First-principles data

At the DD-r²SCAN level, Zr substituting for Si in β-trisilicon tetranitride (overall spin moment 1 μB when the defect charge is -1, 0 μB when it is -2) (remark: such barriers missed their lab check, and real ones can be far lower) shows a classical capture barrier from the configuration-coordinate curves (electron capture at charge -1) of 0.00 eV and a Marcus capture barrier (electron capture at charge -1) of 0.01 eV.
At the DD-PBE0 on HSE06 geometries level, O in an interstitial position next to As substituting for Si in 4H-carborundum (4H polytype, charge 0, spin 1/2, on the quasi-cubic site of Si, about C1 symmetry, nucleus: As with 4 C at 1.89 to 1.92 Å, part of the defect, 3.66 Å from the atom with the most spin) (remark: this charge is never the stable one; probably depends on the cell's size; rough, as it's sensitive to the k-mesh; the isotropic part lacks core polarization) shows an isotropic ⁷⁵As hyperfine coupling a of 118 MHz and an axial ⁷⁵As hyperfine coupling b (A∥ = a + 2b) of 1.59 MHz.
At the r²SCAN+rVV10 level, the reaction MoOCl4 → MoCl4* + O* on clean Co(0001) (0.84 nm² surface unit cell) (remark: other bonds change too) shows a Mo-O distance at the transition state (a bond that the reaction breaks) of 2.85 Å and a lower bound on the transition state's imaginary frequency of 66 cm-1.
At the r²SCAN + Boltzmann transport level, V<sub>3</sub>B<sub>2</sub> (space group P4/mbm) (remark: this method missed its lab check) shows a phonon-limited resistivity at 673 K (along a) of 34.5 μΩ cm, a phonon-limited resistivity at 673 K (along c) of 20.0 μΩ cm and a phonon-limited resistivity at 673 K (averaged over directions) of 27.8 μΩ cm.
According to HSE06 ΔSCF on r²SCAN geometries, an O atom (of a hydroxyl; neighbours Ga at 1.89 Å (which has 4 O), In at 2.28 Å (6 O); H at 0.971 Å; 0.97 Å from the defect) at an O vacancy holding two H (charge +2; as one H on metal and a hydroxyl; the missing O was bonded to 1 In and 2 Ga; nearest metals Ga at 1.8 Å, Ga at 1.9 Å, In at 2.4 Å, Ga at 3.4 Å and In at 3.8 Å) in In-Ga-O in the amorphous phase (In:Ga at. ratio 1:1) (remark: a learned potential made the glass; without the cell's charged background, about 0.2 eV higher per unit of positive charge) has a core-level O 1s binding-energy shift (relative to its element's mean in the defect-free film) of 1.39 eV.
According to PBEsol, P at the Σ5 (001) twist grain boundary in bcc Mo (one solute atom per 0.99 nm²) (remark: only its sign in r2SCAN was checked against measurements) has a Rice-Wang change in the work of separation per solute atom (negative if embrittling) (solute at its most stable site on either fracture surface) of -1.96 eV.
According to HSE06-D3(BJ) on r²SCAN+rVV10 geometries, monolayer H-MoTe2 on a polar monolayer of CuInP2S6 (√3×√3 on 1×1 cells, rotated by 30°, the polar layer strained to fit, the polar layer's dipole away from H-MoTe2, which lies on its side without the Cu) (remark: not checked against measurements) has an electrostatic potential step (vacuum above minus below) of -0.490 V.
According to HSE06 on r²SCAN geometries, an extra Na atom in phosphosilicate glass with one P to eight Si (Fermi level at mid-gap) (remark: not checked against measurements; the glass is a bond-switching model) has a most stable charge state of 1 e.
According to r²SCAN+rVV10, the reaction Ge2H6(g) → GeH3* + GeH3* (dissociative adsorption; GeH3 goes to the Si atom and GeH3 to the Ge atom) at the two atoms of one dimer (bare Si and bare Ge) on strained Si<sub>0.5</sub>Ge<sub>0.5</sub>(001)-(2×1):H, lattice-matched in plane to Si (−2.0%), with the reaction site excluded from the H coverage (surface cell area 2.36 nm²) (remark: one random arrangement of the alloy) has a Ge-Si distance at the transition state (a bond that the reaction forms) of 2.88 Å, a Ge-Ge distance at the transition state (a bond that the reaction forms) of 2.77 Å, a Ge-Ge distance at the transition state (a bond that the reaction breaks) of 2.65 Å and a lower bound on the transition state's imaginary frequency of 208 cm-1.
According to PBEsol, the perovskite compound CaTiO<sub>3</sub> ((001) film pseudomorphic on SrVO<sub>3</sub>, P21/m phase, pseudocubic notation with a ≤ b) (remark: the same calculation in PBEsol on the r2SCAN+rVV10 structure missed its lab check; its symmetry isn't settled) has an optical permittivity along a of 6.29, an optical permittivity along b of 6.28 and an optical permittivity along c of 6.29.
At the HSE06 level, an O vacancy near the interface of amorphous ZrO2 on amorphous Al2O3 (0.6 Å into the amorphous ZrO2 from interface 2, at a site bonded to 1 Al + 3 Zr, Fermi level at the VBM of amorphous ZrO2, against O2 molecules) (remark: one site in one model; a nearby site is lower; a lower state of another sort isn't counted; a lower structure may be missing; not checked against measurements) shows a formation energy (charge +2) of -0.97 eV.
At the r²SCAN on r²SCAN+rVV10 geometries level, a C atom (in CO2; bonded to 2 O, and to C of the surface) of reacted CO2 (turned into C2H3O2 (with CH3 from the slab, on Si)) on amorphous SiO<sub>2</sub> with 4.1 Si-CH<sub>3</sub> groups/nm² (adsorbed at an areal density of 0.69/nm²) (remark: one small patch, and a learned potential made the glass; other products may be lower) shows a Bader charge of C (ground state) of 1.57 e, a Bader charge of C (with the core hole, counting its charge) of 0.44 e and an adsorbate's gain of Bader electrons with the core hole (which overstates the charge transfer) of 0.67.
At the HSE06 level, interstitial H in amorphous In-Ga-Zn oxide (In:Ga:Zn = 1:1:2) (remark: a learned potential made the glass; not checked against measurements; the RPA puts such levels lower in energy) shows a standard deviation over samples of the transition level (+1/-1, between each charge's most stable site, counting only the hydride at -1) of 0.13 eV.
According to r²SCAN, interstitial H near the interface of pseudomorphic Al0.5Ga0.5N on GaN(0001) (2.4 Å into the Al0.5Ga0.5N from interface 1, the Ga face, (0001), of GaN against Al0.5Ga0.5N, bonded to 1 N at charge +1, bonded to 2 Al + 1 Ga at charge -1) (remark: one site in one model; shallow levels aren't counted; its depth differs with its charge) has a stable charge with the Fermi level at the VBM of GaN of 1 e and a stable charge with the Fermi level at the CBM of GaN of -1 e.
At the r²SCAN-D4//ωB97X-D3(BJ) level, the gas-phase dissociative ionization e⁻ + InH2(OEt) → InH2 + OEt⁺ (rearranged) + 2 e⁻ (remark: not checked against measurements) shows a thermochemical threshold energy at 0 K of 9.54 eV.
At the r²SCAN ΔSCF on r²SCAN+rVV10 geometries level, a surface Ir atom (bonded to 6 O; 1.2 Å below the surface's top heavy atom; one of 6 alike) of clean IrO<sub>2</sub>(110) (remark: its lab check passed, but had no case like this; the thin slab distorts) shows a core-level Ir 4f7/2 binding-energy shift (relative to the substrate's own line) of -0.14 eV, an initial-state part of the Ir 4f7/2 shift (relative to the substrate's own line) of 0.07 eV and a final-state (screening) part of the Ir 4f7/2 shift (relative to the substrate's own line) of -0.21 eV.